Q: What does B2GP-PLYP-D3(BJ)//ωB97X-D3(BJ) give for the gas-phase dissociation ZnMeCl → ZnMe + Cl (remark: not checked against measurements)?
A: The bond dissociation energy at 0 K is 4.62 eV.

Q: What does B2GP-PLYP-D3(BJ)//ωB97X-D3(BJ) give for the gas-phase dissociation BBr3(thf) → BBr2(thf) + Br (thf: tetrahydrofuran) (remark: not checked against measurements)?
A: The bond dissociation energy at 0 K is 4.12 eV.